DFT results

Calculations on gamma-copper(I) bromide in F$\bar{4}$3m with DFT-PBE (remark: doubtful: it includes the strain energy of another functional's geometry) yield a ΔE relative to Pa$\bar{3}$ of 4.83 meV per atom.
With PET-OMat-S (machine-learned potential), we obtain for nickel ditelluride in P6$_3$/mmc (remark: doubtful: it includes the strain energy of another functional's geometry) a ΔE relative to Pa$\bar{3}$ of 94.14 meV per atom.
Calculations on magnesium peroxide in P4$_2$/mnm with MACE-MPA-0 (machine-learned potential) yield a ΔE relative to Pa$\bar{3}$ of 614.2 meV per atom.
With LAK, we obtain for RuO2 in P42/mnm (remark: doubtful: it includes the strain energy of another functional's geometry) a ΔE relative to Pa$\bar{3}$ of -91.04 meV per atom.
With DFT (r2SCAN), we obtain for anatase-type SnO2 in I41/amd (remark: doubtful: it includes the strain energy of another functional's geometry) a ΔE relative to Pa$\bar{3}$ of -10.31 meV per atom.
Calculations on HfO2 in Pbcn with DFT-PBE (remark: doubtful: it includes the strain energy of another functional's geometry) yield a ΔE relative to Pa$\bar{3}$ of -131.7 meV per atom.
With DFT-PBE, we obtain for gallium phosphide in R$\bar{3}$m a ΔE relative to Pa$\bar{3}$ of -36.76 meV per atom.
With revPBE+D3(BJ), we obtain for fluorite-type magnesium fluoride a ΔE relative to Pa$\bar{3}$ of 69.12 meV per atom.